- TaAsO [P2_1/c, monoclinic]: DFT (r2SCAN) density of electronic states g(E) within roughly 0.4 eV on either side of the Fermi level 0.338 states/eV per atom